Simulation summary

| compound | case | functional | remark | permeation barrier (highest point on the lowest-barrier path through the glass, relative to the free gas) [eV] | bottleneck energy of the easiest diffusion path through the glass, relative to the most stable site [eV] |
|---|---|---|---|---|---|
| amorphous ZrSiO4 | one H2 molecule, at one cell's bottleneck, in a ring of 3 Zr, 2 Si and 5 O atoms, centred 1.6 Å from the nearest atom of the undisturbed glass, closest contact H to O 1.98 Å | r2SCAN on r2SCAN+rVV10 geometries | not checked against measurements; a learned potential made the glass; bonds of the glass change | 1.07 | 1.09 |